DFT results

a-InGaZnO4 at a low density of 4.75 g/cm³, O atom (neighbours Ga at 1.82 Å (which has 4 O), Ga at 1.88 Å (4 O), In at 2.22 Å (4 O); 4.44 Å from the defect) at interstitial H (charge 0; as a hydroxyl; nearest metals Ga at 2.4 Å, Zn at 2.6 Å, In at 2.7 Å, Ga at 3.2 Å and Zn at 3.2 Å)
functional: DFT-r2SCAN
remark: not checked against measurements; a learned potential made the glass; it may ionize in a larger cell
contact hyperfine parameter for O-17: -71.3 MHz
¹⁷O hyperfine coupling A_xx (smallest-magnitude principal value): -65.6 MHz
intermediate-magnitude principal value of the ¹⁷O hyperfine tensor: -65.7 MHz
principal ¹⁷O HFCC (largest in magnitude): -82.6 MHz